First-principles data

A two-dimensional structure of copper germanate (CuGeO$_{3}$) in C2/m (2 layers) was studied in DFT (LDA) (remark: not the ground state; doubtful: the run may have ended in a false, metastable or unconverged electronic or spin state), where its net moment equals 0.0 μB/atom. Co2AgAl in P3m1 was studied in r2SCAN+rVV10, where its net moment equals 0.9 μB/atom. Within PBEsol+D3(BJ), AgCeGe in P6$_{3}$mc is found to have a net moment of 0.3 μB/atom. Within r2SCAN+rVV10, a Cu$_{3}$NiPt(010) slab in Imm2 (3.5 Å film) is found to have a net moment of 0.2 μB/atom. Within LDA (VWN), a two-dimensional structure of manganese ditelluride (MnTe$_{2}$) in P-3m1 (2 layers) is found to have a net moment of 0.9 μB/atom. a Fe$_{2}$Ni$_{2}$Pd(100) slab in P4/mbm (6.7 Å film) was studied in TASK, where its net moment equals 1.7 μB/atom. Within DFT-HSE06, the (010) surface of sanguite (KCuCl3) in P21/c (13.7 Å film) (remark: not the ground state) is found to have a net moment of 0.2 μB/atom. FeCo2Al3 in P4/mmm was studied in DFT-r2SCAN, where its net moment equals 0.1 μB/atom. a Cr$_{2}$MnV(110) slab in F-43m (8.0 Å film) was studied in r2SCAN+rVV10 (remark: doubtful: the run may have ended in a false, metastable or unconverged electronic or spin state), where its net moment equals 1.1 μB/atom. Within DFT-PBEsol, Sc3Mn2IrGe3 in Amm2 is found to have a net moment of 0.5 μB/atom. Al$_{3}$Cr in P6$_{3}$/mmc was studied in WC, where its net moment equals 0.6 μB/atom. The (11-20) surface of HCoOCl in P63mc (4.9 Å film) was studied in DFT-r2SCAN, where its net moment equals 0.8 μB/atom. Within WC, the (100) surface of Pd2NiF8 in C2/m (8.9 Å film) (remark: not the ground state; doubtful) is found to have a net moment of 0.2 μB/atom. The (100) surface of YMn2B2 in I4/mmm (5.1 Å film) was studied in DFT-HSE06, where its net moment equals 0.9 μB/atom. Within rev-vdW-DF2, I$_{6}$NbTi in C2/m is found to have a net moment of 0.0 μB/atom. CrO$_{6}$OsTl in P312 was studied in PBEsol+U, where its net moment equals 0.3 μB/atom.